DFT results

MgSe5Zn4 (R3m) by r2SCAN meta-GGA => calculated band gap 2.0 eV
Ge3MoSiW (Cm), [100] axis strained uniaxially by -0.5% by HSE06 hybrid DFT => calculated band gap 0.0 eV
BrF4I3Rb4 (Amm2), [001] axis strained uniaxially by +1.5% by CAM-B3LYP => calculated band gap 5.5 eV
Cd2Hg2S5Zn (I-4m2), (001)-plane biaxial strain: -1% by r2SCAN meta-GGA => calculated band gap 0.9 eV
Ti5Ge (Cmmm) by TPSS => calculated band gap 0.0 eV
As2KNaZn2 (P-3m1), in the unit cell of KNaZn2P2 by r2SCAN+D3(BJ) => calculated band gap 1.2 eV
HgMgSb4Si2 (I-4) by HSE12s => calculated band gap 0.9 eV
Ag3Ga (Pm-3m), +1.6% biaxial strain in the (111) plane, other dimensions held by r2SCAN meta-GGA => calculated band gap 0.0 eV